Calculations on Hf1 N5 Nb2 Zr2 (#8) with PET-MAD-S 1.6 (machine-learned potential) yield a volume of 11.6 Å³/atom.